DFT results

Zr₃ReAl₃Si₂ (space group P6̄2m, no. 189) was studied in r2SCAN, where its bulk elastic modulus equals 139 GPa.

Ta₂Ge₃ (space group C2/m, no. 12) was studied in MACE-MPA-0 (machine-learned potential), where its bulk elastic modulus equals 186 GPa.

W₃ZrS₈ (space group P6̄m2, no. 187) (lattice parameters set to W₃VS₈ values) was studied in rev-vdW-DF2, where its DOS within ~0.4 eV of E_F equals 0.156 states/eV per atom.

Within PBEsol, HfSe (space group P6₃/mmc, no. 194) is found to have an a-axis lattice constant of 3.410 Å, a unit-cell parameter c of 7.393 Å, a mass density of 11.48 g/cc and a mean nearest-neighbour distance of 2.701 Å.

beta-mercury sulfide (-2.4% [111] uniaxial strain) was studied in sX-LDA, where its E(ε) − E(0) equals 4.583 meV atom⁻¹ and its uniaxial stress (+ tensile, − compressive) equals -1.620 GPa.

La₄SiSbSe₂ (space group Imma, no. 74) was studied in r2SCAN, where its DOS within ~0.4 eV of E_F equals 0.361 states/eV per atom.

AgMnS₂ (space group P6₃/mmc, no. 194) (lattice parameters set to AgNiS₂ values) was studied in PBEsol+SOC (remark: doubtful), where its DOS within ~0.2 eV of E_F equals 0.390 states/eV per atom.

Within LDA, La2Ag3Al4Ge (space group P-4m2) is found to have a DOS within ~0.2 eV of E_F of 0.425 states/eV per atom.

Within CAM-B3LYP, α-CF4 (space group C2/c) (at 2 GPa) is found to have a computed smallest direct gap of 15.54 eV.

Within r2SCAN, Ag2CdSnSe3Te (space group Cm) is found to have a volume of 29 Å3/atom.

Within MACE-MPA-0 (machine-learned potential), TiTaFeCo (space group F4̄3m, no. 216) (biaxially strained by -3% in the (001) plane) is found to have an E(ε) − E(0) of 14.35 meV atom⁻¹ and an average in-plane stress (σ_xx + σ_yy)/2 (tensile > 0) of -5.323 GPa.

Within PBEsol, Sb2CrO2S3 (space group I4/mmm) (spins ferromagnetic) is found to have a DOS within ~0.4 eV of E_F of 0.466 states/eV per atom, a spin polarization P close to the Fermi level of 31.03 % and a largest local magnetic moment (spin contribution) of 2.642 μB.

Within r2SCAN, MoRu8 (space group I4/mmm) is found to have a DOS within ~0.2 eV of E_F of 1.029 states/eV per atom.

SnCdSSe (space group P2/m, no. 10) (biaxially strained by -0.8% in the (001) plane) was studied in PBEsol (remark: doubtful), where its imaginary refractive index (589 nm) equals 1.803.

Within r2SCAN, chalcopyrite copper aluminum disulfide (space group I4̄2d, no. 122) ((001) plane strained biaxially by +1%, remaining dimensions unchanged) is found to have a computed energy gap of 2.2 eV. Measurements on unstrained CuAlS2 (chalcopyrite, I-42d) find a band gap of 3.49 eV (300 K, direct, electroreflectance).

Within PBEsol, BaYNaSe₃ (space group Cmcm, no. 63) is found to have a volume of 27 Å3/atom.

Within DD-RSH-CAM, Ge2PN3 (space group P21) is found to have a computed smallest direct gap of 2.460 eV and a median energy of optical excitations of 5.831 eV.

Within r2SCAN, HfZr₂Pt₄Ge₂Si₂ (space group Immm, no. 71) is found to have a volume of 17 Å3/atom.

Within PBEsol, Ti₂FeNi₉ (space group P4/mmm, no. 123) is found to have an a-axis lattice constant of 3.541 Å, a unit-cell parameter c of 10.58 Å, a mass density of 8.507 g/cc and a mean nearest-neighbour distance of 2.486 Å.

CsMnFeO₆ (space group P3̄1m, no. 162) was studied in PET-OMat-S (machine-learned potential) (remark: not the ground state; without LO-TO splitting), where its maximum zone-center phonon frequency (no LO-TO splitting) equals 576 cm^-1.

Pt₂SnSi₂ (space group P6₃/mmc, no. 194) was studied in HSE03+SOC, where its DOS within ~0.2 eV of E_F equals 0.238 states/eV per atom.

BeTl₂PbTe₄ (space group Fmm2, no. 42) was studied in LDA, where its DOS within ~0.4 eV of E_F equals 0.418 states/eV per atom.

Within SCAN, Nb₃WFe₂ (space group P4/mmm, no. 123) (treated as non-magnetic) (remark: doubtful: it includes the strain energy of another functional's geometry) is found to have a total energy with respect to the ferromagnetically initialised solution of 326.2 meV per Fe atom.

Within r2SCAN0, C₁₄H₁₈Br₂At₂N₂ (space group P1̄, no. 2) (at a pressure of 3 GPa) is found to have a computed energy gap of 3.9 eV.

Hf₃Zr₆Ti₃Fe₂Se₄ (space group P31m, no. 157) (at a pressure of 6 GPa) was studied in PBEsol, where its volume equals 17 Å3/atom.

Co₄Ni₃Pt (space group P2/m, no. 10) was studied in SevenNet-l3i5 (machine-learned potential) (remark: without LO-TO splitting), where its maximum zone-center phonon frequency (no LO-TO splitting) equals 331 cm^-1.

Pt₂PdMn₃ (space group P3m1, no. 156) was studied in HSE06 (remark: not the ground state), where its E_f equals -0.3 eV per atom.

HfZrI₄Cl₂ (space group C2, no. 5) ((001) plane strained biaxially by +2%, remaining dimensions unchanged) was studied in HSE06+D3(BJ), where its computed energy gap equals 0.6 eV.

RuCu₁₁ (space group C2/m, no. 12) was studied in HSE06, where its E_f equals 0.1 eV per atom.

WV2S2Se4 (space group P3m1) (no spin) was studied in r2SCAN+D3(BJ), where its DOS within ~0.4 eV of E_F equals 0.508 states/eV per atom.

Sc₂IrCo (space group P4/mmm, no. 123) was studied in LDA, where its volume equals 15 Å3/atom.

Lu₂ZrTaN₄ (space group P2/m, no. 10) (lattice parameters set to Sc₂ZrTaN₄ values) was studied in r2SCAN, where its mean nearest-neighbour distance equals 2.215 Å and its avg. NN distance at the Lu site (6 neighbors) equals 2.283 Å.